Computed values

crystal, system, functional, remark, nuclear quadrupole coupling constant C_Q of ¹⁷O [MHz], electric-field-gradient (EFG) asymmetry η
amorphous InGaZnO4 of low density (5.24 g/cm³), "O atom (bonded to 2 In and 1 Zn; 3.99 Å from the defect) at an O vacancy holding two H (charge 0; as two H on metals; the missing O was bonded to 2 Ga and 1 Zn; nearest metals Ga at 1.7 Å, Ga at 1.9 Å, Zn at 3.4 Å, In at 3.9 Å and Ga at 4.1 Å)", r²SCAN, such values missed their lab check; a learned potential made the glass, 5.42, 0.88